Computed values

Compound	System	Functional	Remark	0 K thermochemical threshold energy [eV]
the gas-phase dissociative electron attachment e⁻ + SeCl(NH2) → Se(NH2) + Cl⁻	-	r2SCAN-D4//ωB97X-D3(BJ)	not checked against measurements	-0.97
gas-phase dissociative electron attachment e⁻ + GaMe2(O2CH) → GaMe(O2CH)⁻ + CH3	-	CCSD(T)//ωB97X-D3(BJ)	not checked against measurements	1.73
the gas-phase dissociative ionization e⁻ + InMe2(Me-amd) → InMe2 + Me-amd⁺ (rearranged) + 2 e⁻	Me-amd: N,N'-dimethylacetamidinato	r2SCAN-D4//ωB97X-D3(BJ)	not checked against measurements	11.65
the gas-phase dissociative electron attachment e⁻ + CH2Ph → Ph⁻ + CH2	parent molecule: benzyl radical	B2GP-PLYP-D3(BJ)//ωB97X-D3(BJ)	not checked against measurements; spin-contaminated	4.07
the gas-phase dissociative ionization e⁻ + GaOI → GaO + I⁺ + 2 e⁻	-	B2GP-PLYP-D3(BJ)//ωB97X-D3(BJ)	not checked against measurements	13.10
gas-phase dissociative ionization e⁻ + Htriaz → CH3CHNNNHCH(CH3)2 + CH3⁺ + 2 e⁻	parent molecule: 1,3-diisopropyltriazene	r2SCAN-D4//ωB97X-D3(BJ)	-	12.74
gas-phase ion-pair formation e⁻ + SiF2(OEt) → SiF2⁻ + OEt⁺ (rearranged) + e⁻	-	r2SCAN-D4//ωB97X-D3(BJ)	not checked against measurements	8.91
dissociative ionization of gas-phase TeS2 by electron impact to give TeS⁺ + S + 2e⁻	-	r2SCAN-D4//ωB97X-D3(BJ)	not checked against measurements	11.47